compound & space group & system & theory & change in total supercell magnetisation on introducing a vacancy [μ_B] \\
\hline
As2Te2S & P21/c & neutral S vacancy & r2SCAN+rVV10 & 0.00 \\
MgPtSi & Pnma & neutral vacancy on the magnesium sublattice & r2SCAN & 0.00 \\
GeSiO$_4$ & I$\bar{4}$ & neutral vacancy on the oxygen sublattice & r2SCAN & 0.00 \\
Ti$_2$CH & R$\bar{3}$m & neutral vacancy on the hydrogen sublattice & r2SCAN & 0.29 \\
Sc$_6$Mg$_2$N & Fm$\bar{3}$m & neutral vacancy on the nitrogen sublattice & r2SCAN & 4.51 \\
K1 P3 Zn4 & R-3m & neutral Zn vacancy defect & r2SCAN & 0.00 \\
IrS$_4$ & P2$_1$/m & neutral vacancy on the sulfur sublattice & r2SCAN+rVV10 & 0.00 \\
BiScSe & P4/nmm & neutral Se vacancy & r2SCAN & 0.00 \\
Sc$_3$CuN & Imma & neutral vacancy on the nitrogen sublattice & r2SCAN & 0.00 \\
K$_3$IrO$_4$ & I4/mmm & neutral vacancy on the oxygen sublattice & r2SCAN & 0.00 \\
Ag2TeS & Cmc21 & neutral S vacancy & r2SCAN & 0.00 \\
HfB2O5 & P21/c & neutral O vacancy & r2SCAN & 0.00 \\
Ba$_2$Ir$_3$O$_9$ & I23 & neutral vacancy on the oxygen sublattice & r2SCAN & 0.00 \\
Sr2NbO4 & I4/mmm & neutral O vacancy & r2SCAN & 0.23 \\
NaAuIn$_2$ & Cmcm & neutral vacancy on the sodium sublattice & r2SCAN & 0.00 \\
PbSnTe2 & R-3m & neutral Te vacancy & r2SCAN+rVV10 & 0.00 \\
BaHfN$_2$ & P4/nmm & neutral vacancy on the hafnium sublattice & r2SCAN & 2 \\
1T-PtS2 & P-3m1 & neutral S vacancy & r2SCAN+rVV10 & 0.00 \\
Cr$_4$OsGaC$_2$ & P$\bar{6}$m2 & neutral vacancy on the gallium sublattice & PBEsol & 0.00 \\
Fe$_4$Ni$_5$ & I4/mmm & neutral vacancy on the nickel sublattice & r2SCAN & -0.41 \\
orthorhombic antimony(III) selenide & - & neutral vacancy on the selenium sublattice & r2SCAN+rVV10 & 0.00 \\
Nb$_2$AlC MAX phase & - & neutral vacancy on the aluminum sublattice & r2SCAN & 0.00 \\
Ni$_5$GeO$_4$(BO$_3$)$_2$ & Pmc2$_1$ & neutral vacancy on the oxygen sublattice & r2SCAN+U & 0.00 \\
In$_4$SnTe$_7$ & Pmn2$_1$ & neutral vacancy on the tellurium sublattice & r2SCAN+rVV10 & 0.00 \\